DFT results

According to optB88-vdW, a sheet of WMo2S2Se4 [Cm] (2 layers) has a calculated smallest direct gap of 1.482 eV.